Compound & System & Theory & Remark & F 1s XPS binding energy referred to the vacuum level of the surface before adsorption and calibrated to a single measured peak [eV] \\
\hline
amorphous Al$_2$O$_3$ bearing 7.2 OH groups per square nanometer & F atom (bonded to Al of the surface; accepting an H bond from O; one of 2 alike) of reacted ClF3 (split into ClFO (with O from the slab, with no bond to the surface) and 2 × F (on Al)), at a coverage of 0.90/nm² & PBEsol ΔSCF on r2SCAN+rVV10 geometries & its lab check passed, but had no case like this; one small patch, and a learned potential made the glass; the surface is metastable, as it has a lower form; other products may be lower & 688.97 \\